First-principles data

r²SCAN+rVV10 predicts that FrIF in R-3m has a mean atomic volume of 41.5 Å³ per atom.